DFT results

the gas-phase reaction Ru(hfac)3 → Ru(hfac)2 + hfac (hfac: hexafluoroacetylacetonato) was studied in PBE0-D3(BJ), where its shortest Ru-O distance to the leaving ligand in the reactant equals 1.987 Å, its longest Ru-O distance to the leaving ligand in the reactant equals 2.009 Å, its total Wiberg-Mayer bond order to the leaving ligand equals 0.90, its Bader charge on the leaving ligand in the reactant equals -0.58 e and its electronic dissociation energy to unrelaxed fragments equals 480 kJ/mol.